Calculated properties

Crystal, Space group, System, Method, Remark, Result, experimental value
HgPF6Br, "P1, No. 1", "sheet, 2 layers", rVV10, doubtful, ionization potential 9.89 eV, -
AuLi2Ge, "F-43m, No. 216", "neutral Au monovacancy (V(Au)), 32-atom cell, from the pure elements", r²SCAN, -, E_f 1.89 eV, -
Pd2PtAl, "C2/m, No. 12", -, GGA-PBEsol, -, "near-Fermi-level density of states (DOS, window half-width ≈ 0.4 eV) 0.717 states/eV per atom; Voigt–Reuss–Hill shear modulus 74.34 GPa; Hill Young's modulus EH 199.6 GPa; Poisson's ratio νH in the Hill approximation 0.343; polycrystalline P-wave velocity 4.968 km/s; transverse elastic wave velocity in the polycrystal 2.430 km/s", -
TiAg2Li2S4, "I-42m, No. 121", "Sb substituting for Ti (Sb(Ti)), 1 in 4", MS0, -, M_tot per cell 1 μ_B; maximum spin magnetic moment on a single atom 0.146 μ_B, -
AuCa6Sb2, -, "(10-10) film, about 14 Å thick (on the ordered crystal's own axes), with Ba for the outermost Ca", GGA-PBEsol, -, "near-Fermi-level density of states (DOS, window half-width ≈ 0.2 eV) 0.529 states/eV per atom", -
GaIn2Cu3Se6, "C2, No. 5", "Cd substituting for Cu (Cd(Cu)) (site 2 of 4), 1 in 6", AM05, doubtful: it includes the strain energy of another functional's geometry, energy of substitution 0.04 eV, -
MoHf3C4, "P-1, No. 2", "Si substituting for C (Si(C)) (next to 5 Hf and 1 Mo), 1 in 16", r²SCAN+SOC, doubtful: it includes the strain energy of another functional's geometry, energy of substitution 3.46 eV, -
CsCl-type PtSc(110) surface, -, 11.5 Å film, GGA-PBEsol, -, electron work function 3.66 eV, -
Sc2Zr3N4, P-3m1, -, HSE, -, computed bandgap 0.00 eV, -
GaCo2Hf, "P4/mmm, No. 123", -, r²SCAN+SOC, "doubtful: the average over energy may be far from the value at the Fermi level itself, and can even change the other way", "near-Fermi-level density of states (DOS, window half-width ≈ 0.4 eV) 0.644 states/eV per atom", -
Sn4S3Se3Te2, "Pm, No. 6", -, r²SCAN+D3(BJ), -, "near-Fermi-level density of states (DOS, window half-width ≈ 0.4 eV) 0.182 states/eV per atom", -
ZrRhGa, P-62m, "(10-10) surface, 12.5 Å film", GGA-PBEsol, -, electron work function 4.10 eV, -
Al6GaSb7, "R3m, No. 160", "neutral Sb monovacancy (V(Sb)) (site 2 of 7), 42-atom cell", r²SCAN, -, computed energy separation between the highest filled and lowest empty states 0.000 eV, -
CoInF6, "R-3, No. 148", "neutral Co monovacancy (V(Co)), 32-atom cell", r²SCAN, -, mean outward displacement of first-shell atoms from the defect site 0.355 Å; max. displacement of host atoms 0.402 Å, -
RuO2, P42/mnm, "(100) surface, 4.5 Å film", GGA-PBEsol, -, ⟨dNN⟩ 1.888 Å; distance between the top and bottom atomic planes of the slab 3.958 Å; closest atom–atom distance 1.885 Å, -
AlB2N3, P63/mcm, "sheet, 1 layer", r²SCAN+rVV10, -, E_f -1.11 eV/atom, -
CrFeIr2, Pmm2, "neutral Ir-on-Cr antisite, 32-atom cell", GGA-PBEsol, doubtful, spin polarisation in the vicinity of the Fermi level -0.01 %; M_tot per cell 1.584 μ_B; maximum spin magnetic moment on a single atom 1.637 μ_B, -
wadsleyite (Mg2SiO4), -, "C substituting for Si (C(Si)), 1 in 8", DD-r²SCANH, -, computed widest band gap in the vicinity of the Fermi level 8.351 eV; computed energy separation between the highest filled and lowest empty states 8.351 eV, "undoped Mg2SiO4 (forsterite, Pnma): band gap = 8.7 eV (300 K, normal-incidence specular reflectance)"
Na2TiGeO5, P4/nmm, "neutral Ti vacancy, 36-atom cell", mTASK, "doubtful: differences from other cells or methods may come from unequal k-meshes, smearings or other settings", maximum spin magnetic moment on a single atom 1.529 μ_B, -
NiRuSr2Si2, "P-4m2, No. 115", -, HSE, -, mean atomic volume 23.8 A^3/atom, -
Ca3SrO4, "Pm-3m, No. 221", -, HSE, -, computed widest band gap in the vicinity of the Fermi level 5.022 eV; computed energy separation between the highest filled and lowest empty states 5.022 eV, -
NbVO4(001) surface, "I41/a, No. 88", 12.6 Å film, HISS, -, ionization potential 7.09 eV, -
Ti2Hf2N3(001) surface, "C2/m, No. 12", 5.1 Å film, r²SCAN+rVV10+SOC, -, "near-Fermi-level density of states (DOS, window half-width ≈ 0.2 eV) 0.749 states/eV per atom", -
RePt3Fe4, Fmm2, -, r²SCAN, not the ground state; doubtful, magnetic moment per atom 1.26 μ_B/atom, -
TiHfS2Se2, "C2/m, No. 12", "P substituting for S (P(S)), 1 in 12", v2-sregTM, -, computed energy separation between the highest filled and lowest empty states 0.000 eV, -
AlOsMoLi(110) surface, "F-43m, No. 216", 8.5 Å film, PBEsol+DMFT, -, maximum dynamically screened moment of a d shell in the paramagnetic state 0.210 μ_B; instantaneous d-shell moment (maximum over sites) 1.812 μ_B; mass enhancement m*/m 1.077, -
Fe9Se8, "Fm-3m, No. 225", -, SOGGA, doubtful, magnetic moment per atom 0.83 μ_B/atom, -
Fe3AlGe, R-3m, "(10-11) surface, 8.4 Å film", r²SCAN, -, computed bandgap 0.00 eV, -
CdPb3S4, "Imm2, No. 44", "Ag substituting for Pb (Ag(Pb)) (5-fold site), 1 in 9", HSE, -, computed energy separation between the highest filled and lowest empty states 0.000 eV, -
AlBN2, "R3m, No. 160", -, sX-LDA, -, computed bandgap 4.16 eV, -
SnBa5S6, "C2/m, No. 12", -, HSE, -, closest atom–atom distance 3.066 Å, -
RhKRb2F6, "Fm-3m, No. 225", "Tl substituting for K (Tl(K)), 1 in 4", HSE, -, lattice parameter a 9.034 Å; average of the 6 shortest interatomic distances from the doping site 2.552 Å; relative change in mean atomic volume 2.112 %, -